Computed values

crystal & space group & method & remark & formation energy [eV/atom] \\
\hline
cubic VCo3Te4 & P-43m & DFT (LDA) & - & -0.1 \\
tetragonal SrCaCd & P4/nmm & PET-MAD-S 1.6 (machine-learned potential) & - & -0.2 \\
tetragonal LaYV2O8 & I-4m2 & TM & - & -3.1 \\
monoclinic HfTi3O8 & P2/m & GAM & - & -2.7 \\
trigonal PbGe5 & P3m1 & DFT (LDA) & - & 0.1 \\
rhombohedral B5P3Sb2 & R3m & DFT-PBEsol & - & 0.0 \\
orthorhombic Ba2TaVN6 & Amm2 & PET-OMat-S (machine-learned potential) & - & -0.9 \\
orthorhombic V5Ru & Cmmm & DFT (LDA) & doubtful: it includes the strain energy of another functional's geometry & -0.2 \\
monoclinic Hf2PtS4Se2 & C2/m & rVV10 & - & -1.2 \\
trigonal CdSn2Se2Te & P3m1 & r2SCAN+SOC & doubtful: it includes the strain energy of another functional's geometry & -0.4 \\
Zr6C5 & C2/m & optB86b-vdW & doubtful: it includes the strain energy of another functional's geometry & -1.0 \\
orthorhombic Ag2HgSiS2Se2 & Fmm2 & DFT-PBEsol & - & -0.3 \\